Computed values

[GW (G0W0 from PBEsol)] monoclinic Al4PAs2Sb (Pm, #6), -2.25% biaxial strain in the (010) plane: calculated direct band gap = 1.436 eV
[HSE06@PBE] AlIn2GaO6 (R3): calculated direct band gap = 3.787 eV
[GW (G0W0 from PBE)] zinc-blende CdTe (F-43m), +1% uniaxial strain along [111]: calculated direct band gap = 1.404 eV [observed: unstrained CdTe (F-43m): band gap = 1.5 eV (bulk)]
[HSE06@PBE] 14H-silicon carbide: calculated direct band gap = 3.979 eV [observed: SiC (cubic, F-43m): smallest direct gap = 6.0 eV (300 K)]
[DFT (LDA)] monoclinic Ba3Sn2As4 (P2_1/c, #14), +3.6% uniaxial strain along [001]: calculated direct band gap = 0.702 eV
[DFT-PBE] pyrite-type CdS2 (Pa-3, #205): calculated direct band gap = 1.347 eV
[DFT (LDA)] rhombohedral Cd5S3Se2 (R3m, #160): calculated direct band gap = 0.505 eV
[PBE0] trigonal Ba2ZrTiS6 (P-3m1, #164), -1.2% biaxial strain in the (11-20) plane: calculated direct band gap = 0.733 eV
[PBE0@PBE] HfZrSe4 (Pmmn): calculated direct band gap = 1.856 eV
[mBJ] SrCaSn2O6 (I-42m): calculated direct band gap = 3.873 eV
[DFT-PBE] tetragonal SnSi3 (P-4m2, #115): calculated direct band gap = 0.498 eV
[PBE0] hexagonal AlB2N2P (P-6m2, #187), at 3 GPa (remark: doubtful: the run may have ended in a false, metastable or unconverged electronic or spin state): calculated direct band gap = 0.465 eV
[DFT (LDA)] Pb2ZrTiO6 (I4/m), -1.6% biaxial strain in the (001) plane: calculated direct band gap = 2.095 eV
[DFT-PBE] ilmenite-type MnSnO3 (R-3), +3% biaxial strain in the (0001) plane, other dimensions held (remark: doubtful: the gap is so narrow that the bands may be crossed or inverted): calculated direct band gap = 0.088 eV
[HSE06@PBE] trigonal WMo3S7Te (P3m1, #156), -1% biaxial strain in the (0001) plane: calculated direct band gap = 1.618 eV
[HSE06@PBE] rhombohedral Li2TaNbO6 (R-3, #148): calculated direct band gap = 4.934 eV
[PBE+D3(BJ)] orthorhombic AuAlSe2 (Pmn2_1, #31), +2.4% uniaxial strain along [100], other dimensions held: calculated direct band gap = 0.498 eV
[HSE06@PBE] BiSeCl (Pnma), +2.25% shear strain between [010] and [001]: calculated direct band gap = 2.397 eV
[r²SCAN0] cubic sodium hexachlorostannate(IV) (Fm-3m, #225): calculated direct band gap = 4.628 eV
[HSE06@PBE] PbSn3O4, atomically thin sheet, -1.2% uniaxial strain along a shortest lattice vector: calculated direct band gap = 3.623 eV
[DFT-HSE06] B2NP (P3m1): calculated direct band gap = 1.842 eV
[mBJ] beta-silicon nitride, +2.25% uniaxial strain along [0001]: calculated direct band gap = 5.496 eV [observed: unstrained Si3N4 (c (cubic), Fd-3m): band gap = 4.8 eV]
[DFT-HSE06] CuPt-type InAlP2: calculated direct band gap = 2.494 eV [observed: Al0.5In0.5P (alloy, F-43m): smallest direct gap = 2.61 eV (film, 6e+17 carriers per cm³, p-type cladding layer in laser structure, photoreflectance)]
[DFT-r2SCAN] rock-salt barium sulphide: calculated direct band gap = 2.666 eV [observed: smallest direct gap = 3.94 eV (NaCl type, single crystal, 2 K, direct gap at X point)]